DFT results

r2SCAN+SOC predicts that Hf2InN in P63/mmc has a density of states within about 0.4 eV of the Fermi energy of 0.330 states/eV per atom. GGA-PBEsol predicts that the In₃P₂As (100) surface in Pmn2₁ (8.4 Å film) has a surface formation energy of 0.62 J m⁻². GGA-PBEsol predicts that CaRuRhAs₂ in I4̄m2 (remark: without LO-TO splitting) has a highest Γ-point phonon frequency of 269 1/cm. TM predicts that the neutral I vacancy in Ca₂PbI₆ in P3̄1m (27-atom cell, from the pure elements) (remark: doubtful: it includes the strain energy of another functional's geometry) has a defect formation enthalpy ΔHf of 3.30 eV. optB88-vdW gives a Pd atom occupying a Pt lattice site in CaLaPt₄ in F4̄3m (1 in 16) a density of states within about 0.4 eV of the Fermi energy of 0.589 states/eV per atom. SevenNet-0 (machine-learned potential) predicts that Ti₇WO₁₆ in P1 has a volume of 10.1 Å³/atom. AM05 gives a Ni atom occupying a Fe lattice site in FeCo₄ in P6̄m2 (25% Ni) a density of states within about 0.4 eV of the Fermi energy of 1.238 states/eV per atom, a spin polarization near EF of -28.97 %, a total spin magnetic moment of the cell of 31.76 μB and a largest local spin magnetic moment μ_spin of 2.207 μB. LDA gives In₃NSb₂ in I4̄m2 a calculated bandgap energy of 0.00 eV.